[LAK on r2SCAN geometries] amorphous InGaZnO4 (cooled at 3 K/ps), In atom (neighbours O at 2.02, 2.02, 2.07 and 2.16 Å; nearest metal Ga at 2.99 Å; 2.36 Å from the defect) at an O vacancy (charge +2; the missing O was bonded to 2 In, 1 Ga and 1 Zn; nearest metals Zn at 2.3 Å, Ga at 2.3 Å, In at 2.4 Å, In at 2.4 Å and Zn at 3.7 Å) (remark: such values missed their lab check, which had only other elements; a learned potential made the glass): ¹¹⁵In NQCC (C_Q) = 435 MHz, EFG tensor asymmetry = 0.26
[HSE06-D3(BJ)//r2SCAN+rVV10] pristine GaP(110), reaction Zn (adatom) + Ga (top layer) → Zn (top layer) + Ga (adatom) (incorporation of an adatom), 1.25 nm² cell (remark: not checked against measurements): incorporation energy (negative = favorable) = -0.26 eV
[r2SCAN+rVV10 on rescaled rev-vdW-DF2 geometries] Si-terminated TaSi2(10-12) slab with Pd substituted at one Si site 1.9 Å below the surface (remark: the same calculation in rev-vdW-DF2 missed its lab check on pure metals): substitution energy E_sub (Pd on the Si site, elemental solid reference states) = 1.21 eV, segregation energy ΔE_seg referenced to a like site 4.2 Å beneath the surface (negative values favour this site) = -0.16 eV
[optB86b-vdW] antiparallel bilayer of H-WTe2 on SnS2 sliding from AbC AcA to AbC BaB stacking, sites lettered from the bottom, anions in capitals, strained to a common lattice (remark: not checked against measurements; rough, as the gap is nearly or fully closed; sensitive to the choice of valence shells): interlayer binding energy (in AbC AcA stacking) = 23.94 meV/Å², sliding barrier (out of AbC AcA stacking) = 36.87 meV per unit cell, sliding barrier per area (out of AbC AcA stacking) = 3.301 meV/Å², ΔE_slide out of the AbC BaB stacking configuration = 5.72 meV per unit cell, peak interlayer shear stress (out of AbC AcA stacking) = 642 MPa
[ωB97X-D3(BJ)] the gas-phase ligand exchange TiF4 + Ga(CH3)3 → Ti(CH3)F3 + Ga(CH3)2F: entropy change at 298 K and 1 bar from the separated reactants to the singlet activated complex of step 1 of 2 = -177.4 J/(mol K), ZPE correction to the TS enthalpy relative to the isolated reactants (singlet surface, step 1 of 2) = 7.6 kJ mol⁻¹
[r2SCAN meta-GGA] Pd segregated at the Σ7 (21-30)[0001] symmetric tilt grain boundary in hcp Ru, one solute atom per 0.61 nm² (remark: only its sign was checked against measurements; the host has moments that may be an artifact): Rice-Wang change in work of separation per solute atom, solute left in its as-cleaved position (negative if embrittling) = -0.20 eV, solute-induced change in work of separation, without solute migration to a more stable surface site = -0.05 J m-2
[r2SCAN meta-GGA] zinc-blende ZnS (F-43m, #216), nitrogen substituting for sulfur, charge -1, Td symmetry: N–Zn separation averaged over 4 neighbours of the defect's nitrogen atom (64-site supercell, single-k-point sampling) = 1.958 Å, net integrated spin magnetization = 0 μB
[RPBE ΔSCF on r2SCAN+rVV10 geometries] adsorbate-free Cu (100) facet, Sn atom (in C6H18N3Sn; bonded to 3 N, and to 2 Cu of the surface) of reacted Sn(NMe2)4 (split into C6H18N3Sn (on Cu) and C2H6N (on Cu)), coverage 0.99 per nm² (remark: not checked against measurements; other products may be lower): core-level Sn 3d5/2 binding-energy shift (relative to Sn bonded to 4 N in gaseous Sn(NMe2)4, after adding the adsorbate-free surface's work function) = -1.56 eV
[B3LYP-D4/C-PCM] first transition state in the aqueous oxidation of the Si-H bond of Si(SiH3)F2-H (a cluster model of silicon) by H2O2 with HCl, 3 further explicit waters, etchant at 1 mol/L, its parts already together, multistep oxidation; at this point: Si-O forms and H transfer: d(Si–H) for the bond to the leaving group = 1.480 Å, unsigned wavenumber of the imaginary mode = 434 cm⁻¹, Si···O distance for the bond being formed = 1.975 Å, angle between the forming bond and the leaving-group bond = 80 deg
[transition-state theory on HSE06-D3(BJ)//r2SCAN+rVV10 with a CCSD(T) cluster correction] β-phase Si3N4(0001) with surface group densities of 6.0 nm⁻² (NH2) and 6.0 nm⁻² (NH), reaction N-SiH2(NEt2)* + NH2 → N-SiH(NH2)(NEt2)* + H (ligand's substitution by a radical; following N-H* + SiH2(NEt2)2 → N-SiH2(NEt2)* + HNEt2; the grafted Si is bonded to one NH of the surface), 1.50 nm² cell (remark: not checked against measurements; a barrierless path may exist; a higher saddle may lie on the way; a lower path may exist; an electron probably moves on adsorption; the surface has already gained unpaired spins): log10 of the rate coefficient in s⁻¹ for crossing the barrier out of the adsorbed state at 100 °C = 5.8, log10 of the rate coefficient in s⁻¹ for crossing the barrier out of the adsorbed state at 200 °C = 7.4, log10 of the rate coefficient in s⁻¹ for crossing the barrier out of the adsorbed state at 300 °C = 8.4, log10 of the rate coefficient in s⁻¹ for crossing the barrier out of the adsorbed state at 400 °C = 9.2
[HSE06 hybrid DFT] BN (F-43m), interstitial H, net spin 1 μB at charge 0 and 0 μB at charge -1, in a metastable form at charge 0: (-/0) CTL above the VBM = 3.77 eV, (-/0) CTL below the CBM = 2.02 eV
[GGA-PBEsol] bare Mo(110), band of the antisymmetric C-H stretch of CH3 bonded to C (mixed with the C-H stretch of CH bonded to two C and two Mo; one mode per cell) at the reacting site after the step Pt(MeCp)Me3 → Pt(MeCp)Me2* + Me*, 1.1 nm² cell (remark: such values missed their lab check in r2SCAN+rVV10; other bonds also changed, which the equation doesn't show; the product may have lower forms): ω_harm = 3015 cm⁻¹
[rev-vdW-DF2] 4H-SiC(0001), with one OH on each top Si atom, ordered monolayer of the silanetriol C2H8O3Si (O-H* + R-Si(OH)3 → O-Si(OH)2R* + H2O, R = ethyl) (remark: not checked against measurements; on the hexagonally stacked one of this polytype's two terraces; the silanes aren't cross-linked; a small difference, which magnifies errors): grafting energy per additional molecule between grafting densities of 3.49 and 4.07 nm⁻² (negative = favourable) = 0.7 eV, grafting energy per additional molecule between grafting densities of 4.07 and 4.88 nm⁻² (negative = favourable) = 2.4 eV
[HSE06 on r2SCAN geometries] amorphous In-Zn oxide (In:Zn = 1:5), O atom (bonded to 1 In and 3 Zn; 3.59 Å from the defect) at an O vacancy holding two H (charge +2; as one H on metal and a hydroxyl; the missing O was bonded to 4 Zn; nearest metals Zn at 1.9 Å, Zn at 2.0 Å, Zn at 2.2 Å, Zn at 2.4 Å and Zn at 2.7 Å) (remark: such values missed their lab check; a learned potential made the glass): nuclear quadrupole coupling constant C_Q of ¹⁷O = 5.22 MHz
[HSE06 hybrid DFT] diamond-cubic Ge (Fd-3m, #227), substitutional cadmium atom, at the measured lattice, charge -1, spin 1/2, about Cs symmetry, nucleus: Ge with 3 Ge at 2.42 to 2.43 Å and 1 Cd at 2.51 Å, 4.15 Å from the atom with the most spin (remark: probably depends on the cell's size; sensitive to the k-mesh; rough, as it's sensitive to the k-mesh; the isotropic part lacks core polarization): isotropic ⁷³Ge hyperfine constant = 3.76 MHz, uniaxial part (A∥ − A_iso)/2 of the Ge-73 hyperfine tensor = -0.28 MHz
[HSE06 hybrid DFT] bixbyite In2O3, iridium substituting for indium, S6-symmetric In site, charge +1, 1 unpaired electron: Ir self-force constant along the softest principal axis = 29.9 eV/Å², on-site force constant of Ir along the intermediate principal axis = 40.3 eV/Å², on-site force constant of Ir along the stiffest direction = 42.7 eV/Å²
[HSE06 hybrid DFT] zinc-blende GaAs (F-43m), B on Ga's site next to Ga on As's site, charge +1, spin 1/2, about Cs symmetry, nucleus: As with 1 B at 2.14 Å and 3 Ga at 2.47 to 2.49 Å, 3.47 Å from the atom with the most spin, mean of 2 alike (remark: probably depends on the cell's size; the isotropic part lacks core polarization; in a test radical the isotropic part was over 25% off the all-electron value): isotropic hyperfine coupling to arsenic-75 = 17.9 MHz, ⁷⁵As dipolar hyperfine coupling A_dip (A∥ = A_iso + 2A_dip) = 4.11 MHz
[r2SCAN on HSE06 geometries] rutile GeO2 (P42/mnm), Ru on Ge's site, charge 0, spin 1, about D2h symmetry, nucleus: Ge with 6 O at 1.86 to 1.92 Å, 2.91 Å from the atom with the most spin, mean of 2 alike: ⁷³Ge quadrupolar coupling constant = -21.7 MHz, Voronoi spin population of the atom = -0.003 electrons
[TASK on r2SCAN geometries] R3m InGaZnO4 with 11.1% of the Zn atoms replaced by P (1.4×10²¹ cm⁻³), crystal with Ga and Zn in separate layers, periodic array of neutral dopants, at the undoped r2SCAN lattice, site symmetry m, no spin-orbit coupling (remark: not checked against measurements; the host is distorted throughout the cell; another form is close in energy, and other methods may prefer it): energy shift on doping of the lowest component of the split conduction band minimum = -1.476 eV, spectral weight of the lowest CBM-derived level = 18 %, shift of the second-lowest split CBM level upon doping = 0.155 eV, CB-edge spectral weight in the 2nd-lowest split level = 76 %
[HISS] α-Al2O3 (R-3c, #167), bismuth substituting for aluminum, net spin 0 μB at charge 0 and 1 μB at charge -1 (remark: such values missed their lab check): Franck–Condon energy E_FC in final charge state 0, from the ground-state geometry of initial charge state -1 = 1.63 eV, S (q = 0, from the q = -1 geometry) = 47, effective harmonic phonon energy of the q = 0 potential energy curve in the 0/-1 configuration coordinate diagram = 29 meV, Franck–Condon energy E_FC in final charge state -1, from the ground-state geometry of initial charge state 0 = 1.71 eV, S (q = -1, from the q = 0 geometry) = 54, effective harmonic phonon energy of the q = -1 potential energy curve in the 0/-1 configuration coordinate diagram = 26 meV
[r2SCAN meta-GGA] Ge at the coincidence interface of Ru(0001) with Al-terminated α-Al2O3(0001), most stable site, one solute atom per 0.76 nm², matched at 3:1 surface cells, rotated by 30°, Al2O3 strained by -1.6% and -1.6% (remark: an idealized interface, with no sites tried inside the Al2O3): nearest Ru neighbour distance from the Ge solute = 2.55 Å, nearest O neighbour distance from the Ge solute = 2.58 Å, nearest Al neighbour distance from the Ge solute = 2.66 Å, Voronoi cell volume of the Ge solute = 13.8 Å^3
[HSE06 ΔSCF on r2SCAN geometries] cubic InP (F-43m, #216), sulfur–vacancy complex (S_P–V_In), charge -2, atom: S with 3 In at 2.55 Å, part of the defect (remark: such values missed their lab check, which had only other elements; one k-point can split like atoms by about 0.3 eV): ΔE_B(S 2p) relative to S_P (q = +1) = -1.27 eV
[r2SCAN+rVV10] free-standing (001) slab of polar orthorhombic (Pca21) HfO2 with 6 cation layers, polar axis c, with 3 H2O taken up on each face per 26 Å² cell, faces named by its polarization as cut (remark: not checked against measurements; the film left that phase as it relaxed, and what it became depends on the search): half the slab's total excess 2D stress along the 5.01 Å lattice vector (tensile positive) = -7.61 N/m, excess stress per surface transverse to the 5.01 Å cell edge (positive values tensile) = -8.11 N/m, magnitude of the excess shear stress per face along the 5.01 Å cell edge = 0.03 N/m
[r2SCAN molecular dynamics] Cl-passivated Si(111) (one Cl per top-layer Si), recoil ejection of Cl from the surface, kick 50° from the outward normal at a random open azimuth to the Cl atom, which has 1 Cl-Si bond to the surface and is outermost, 1.15 nm² cell at 0 K (remark: this method missed its lab check on differences between elements' cohesive energies): minimum recoil energy for ejection = 6.02 eV, ratio of threshold recoil energy to frozen-atom removal energy = 1.50